Computed values

Pb2ZrO6 [P4_2/mnm, tetragonal] / r²SCAN (remark: no self-trapped carrier was found) / electron self-trapping energy 0.00 eV